Calculated properties

1. the reaction acac* + H2O2* → Hacac* + OOH* on Rh(111), Hacac: acetylacetone (enol), acac: acetylacetonate: harmonic transition-state theory on optB88-vdW//rev-vdW-DF2 (remark: the same calculation in rev-vdW-DF2 missed its lab check on barriers; a bond is so stretched that an adsorbate may be little more than its pieces; the path may rise further; only an estimate, as no saddle converged) log10 of the backward rate constant in s⁻¹ (300 °C, per site at unit coverages) 11.6
2. gas-phase dissociative ionization e⁻ + pyrimidine → C4H3N2 (SMILES [c]1cncnc1) + H⁺ + 2 e⁻: B2GP-PLYP-D3(BJ)//ωB97X-D3(BJ) (remark: this method's mean absolute error is over its lab check's limit) thermochemical threshold energy at 0 K 18.43 eV
3. third transition state in the aqueous cleavage of the Si-N bond of Si(NH2)2(OH)-N(SiH3)2 (a cluster model of silicon nitride) by HF with H3O⁺, 3 further explicit waters, etchant at 1 mol/L, its parts already together, associative path; at this point: Si-O forms: B3LYP-D4/C-PCM Si-N distance (bond to the leaving group) 1.751 Å, magnitude of the imaginary frequency 61 cm-1, Si-O distance (forming bond) 2.596 Å, angle between the forming bond and the bond to the leaving group 176 degrees
4. acid dissociation [Ru(NO₃)(H₂O)₅]²⁺ ⇌ [Ru(NO₃)(OH)(H₂O)₄]⁺ + H⁺ in water, ligand, in any protonation state: nitrate: ωB97M-V/SMD//B3LYP-D4 with 12 explicit outer waters (remark: this method missed its lab check; the method's mean absolute error on like measurements is 1.6 log units) pKa at 25 °C 2.5, standard Gibbs energy of reaction at 25 °C 14.5 kJ/mol
5. layered hexagonal (held flat) GaN with Zn on 12.5% of the cation sites and Zr on 12.5% of the cation sites, stress-free, one quasi-random Ga36Zn6Zr6N48 cell: r²SCAN+rVV10 mean Bader charge of Ga 1.69 e, mean Bader charge of Zr 2.32 e, mean Bader charge of Zn 1.13 e, mean Bader charge of N -1.70 e
6. HCOOH* dissociation to HCOO* and H* on the PhEt-covered Mo(110) surface (1.7 PhEt/nm²), 1.75 nm² cell, PhEt: ethylbenzene: harmonic transition-state theory on RPBE//rev-vdW-DF2 (remark: the search may have missed a lower arrangement of the layer; any barrier to entering the layer is left out) log10 of the reaction probability per collision from the gas (300 °C, if the layer doesn't block it) -5.4
7. fcc Rh(100) under a thin melt-quenched SiO2 layer deposited with about 4 extra O atoms per nm², areal atomic density of layer 43 nm⁻², 2 samples averaged, 116 Å² periodic surface cell: r²SCAN + Boltzmann transport (remark: this method missed its lab check; a learned potential made the layer) diffuseness 1 - p of electron scattering (share of drift momentum lost, 0 if specular) 0.940, added resistivity times thickness per surface of a thick film 6.26 μΩ cm nm
8. diamond (C), N(C)–N(C) complex, lowest-energy configuration for each charge state: HSE06 relaxation volume (charge 0) 1.3 Å³, slope of the formation energy with tensile biaxial strain in the (001) plane (charge 0) -68 meV/%, slope of the formation energy with tensile strain under uniaxial stress along [110] (charge 0, minimum over orientations) -157 meV/%, slope of the formation energy with tensile strain under uniaxial stress along [110] (charge 0, maximum over orientations) 90 meV/%
9. slab model of the antipolar orthorhombic Pbca Hf₀.₅Zr₀.₅O₂ (201) surface (free-standing, 5 cation layers), orientation given in the axes of a 10.0 × 5.2 × 5.1 Å cell, Hf planes alternating with Zr planes, both faces clean: r²SCAN+rVV10 (remark: not checked against measurements; it may have no barrier to the lower form; only metastable; the k-mesh can miss a band edge) electron affinity (from the bulk band edge, face with the higher vacuum level) 2.59 eV, electron affinity (from the bulk band edge, face with the lower vacuum level) 2.26 eV
10. Al1 Ru1 (Pm-3m), free-standing 1.9 nm thick (110) film, [1-10] transport, 9 ML slab, 300 K: r2SCAN (remark: not checked against measurements; magnetic here, unlike the bulk, perhaps spuriously; functionals differ widely on its moments) ballistic conductance per width (Fermi level shifted by -0.2 eV) 24.8 G₀/nm, ballistic conductance per width (Fermi level shifted by -0.1 eV) 23.8 G₀/nm, ballistic conductance per width (Fermi level shifted by +0.1 eV) 20.9 G₀/nm, ballistic conductance per width (Fermi level shifted by +0.2 eV) 17.7 G₀/nm
11. Cu₂O(100) with 5.6×10¹⁴ cm⁻² bridging OH (copper native oxide model), MoF6 adsorbed, slab cell with a surface area of 1.43 nm²: transition-state theory on optB88-vdW//r²SCAN+rVV10 (remark: not checked against measurements; a structure isn't fully relaxed; an electron probably moves on adsorption; the adsorbed molecule is an ion) Arrhenius activation energy of molecular desorption (250 °C) 1.28 eV, log10 of the rate constant of molecular desorption in s⁻¹ (150 °C) -0.4, log10 of the rate constant of molecular desorption in s⁻¹ (250 °C) 2.6, log10 of the rate constant of molecular desorption in s⁻¹ (350 °C) 4.5, log10 of the rate constant of molecular desorption in s⁻¹ (450 °C) 5.9
12. ZnInGaO4 (R3m), Au on Zn's site: HSE06 zero phonon line (hole capture at charge 0) 1.99 eV, relaxation energy (hole capture at charge 0) 1.20 eV, mean phonon energy (hole capture at charge 0) 51 meV, lower bound on the Huang Rhys factor (hole capture at charge 0) 23.6, classical barrier to nonradiative capture (hole capture at charge 0) 0.13 eV, emission peak if radiative (hole capture at charge 0) 0.79 eV
13. amorphous AlF₃, reaction Al(C2H5)2* + F* → Al vacancy + AlF(C2H5)2(g) at a top Al atom (originally bonded to 5 F), A = 1.39 nm² per surface cell: rev-vdW-DF2//r²SCAN+rVV10 (remark: not checked against measurements; a state may be metastable; one site of one small amorphous model) desorption energy of the etch product 2.68 eV
14. layered hexagonal (held flat) Al0.67Sc0.33N with La on 8.33% of the cation sites, clamped to the wurtzite phase's (0001) plane at -1% biaxial strain, one quasi-random Al28Sc16La4N48 cell: r²SCAN+rVV10 (remark: not checked against measurements) energy relative to the wurtzite film 367.6 meV per formula unit
15. amorphous SiO2 with 4.1 OH per nm², band of the rock of CH3 bonded to Si (the 2nd highest in wavenumber of 3 such; one mode per cell) at the reacting site after the step O-H* + SiMe3Cl → O-SiMe2Cl* + CH4, 1.5 nm² cell: rev-vdW-DF2 (remark: such values missed their lab check in r2SCAN+rVV10; one small patch, and a learned potential made the glass; the product may have lower forms) harmonic wavenumber 734 cm-1
16. aqueous half-reaction [Te(OH)6] + 2 e⁻ ⇌ [TeO2(OH)2]²⁻ + 2 H2O: DLPNO-CCSD(T)/CBS//B3LYP-D4 plus ωB97M-V/SMD solvation with no outer waters and a literature proton hydration energy (remark: the same calculation in ωB97M-V/SMD missed its lab check; the method's mean absolute error on like measurements is 0.29 V) standard reduction potential vs SHE 0.16 V
17. isolated neutral In–Sn atom pair, lowest-lying state found, measured from the free-atom dissociation limit: scalar-relativistic LDA (remark: not checked against measurements) interaction energy (2.4 Å apart) -1.968 eV
18. Si2 W1 (I4/mmm), structure type C11b, shear plane (110), shear direction [1-11], hydrostatic tension held at 2 GPa, other stresses relaxed, hydrostatic state taken as zero stress and strain: r2SCAN strain normal to the plane (at 1.4% shear strain) 0.0 %, strain normal to the plane (at 3.5% shear strain) 0.1 %, strain normal to the plane (at 7% shear strain) 0.4 %, strain normal to the plane (at 10.5% shear strain) 0.9 %, strain normal to the plane (at 14% shear strain) 1.5 %, strain normal to the plane (at 17.5% shear strain) 2.3 %
19. EI fragmentation pathway PdI + e⁻ → Pd⁺ + I + 2e⁻ (gas phase): ωB97M-V//ωB97X-D3(BJ) (remark: not checked against measurements; includes a large, rough spin-orbit shift) thermochemical threshold energy at 0 K 10.17 eV
20. V_Si in free-standing monolayer MoSi₂N₄: rev-vdW-DF2 (remark: an unsure charge correction; such values missed their lab check) transition level above valence band (-1/-2) 0.97 eV, transition level below conduction band (-1/-2) 0.80 eV, transition level relative to the vacuum level (-1/-2) -4.61 eV
21. LiF(100) surface, ligand transfer F* + Al(CH3)3 → CH3* + AlF(CH3)2, which hands CH3 to a top Li atom (originally bonded to 5 F), A = 1.18 nm² per surface cell: rev-vdW-DF2//r²SCAN+rVV10 (remark: not checked against measurements) adsorption energy before reaction (negative if bound) -0.97 eV
22. amorphous Al2O3 with 7.2 OH per nm², reaction O-H* + MoCl5 → O-MoCl4* + HCl at a full inhibitor layer of (dimethylamino)trimethylsilane (bound by SiMe3(NMe2) + H* → SiC3H9* + C2H7N; 2.7 per nm²), less one molecule per cell,, 1.11 nm² cell: rev-vdW-DF2//r²SCAN+rVV10 (remark: not checked against measurements; one patch of a glass that a learned potential made; the slab has a lower form) transition-state energy (relative to the separated reactants) -1.22 eV, activation barrier (from the adsorbed state) 0.00 eV, shift of the transition-state energy by the inhibitor (inhibited less uninhibited surface, each at its best site) -0.21 eV, reaction energy (from the separated reactants to the adsorbed products) -1.71 eV, reaction energy (from the separated reactants to the separated products) -1.29 eV
23. Zn/Si co-substituted wurtzite AlN with cation-site fractions of 4.17% Zn and 4.17% Si, zero pressure, one Al₄₄Zn₂Si₂N₄₈ SQS, single-domain state: r2SCAN (remark: the same calculation in r2SCAN+rVV10 missed its lab check) piezoelectric constant d33 4.7 pm/V, piezoelectric constant d31 -2.0 pm/V, piezoelectric constant d15 -2.5 pm/V, piezoelectric constant d33,f of a clamped film (along c) 3.63 pm/V
24. gas-phase electron-impact dissociative ionization e + SbHCl → SbH⁺ + Cl + 2e: ωB97M-V//ωB97X-D3(BJ) (remark: not checked against measurements) thermochemical threshold energy at 0 K 11.74 eV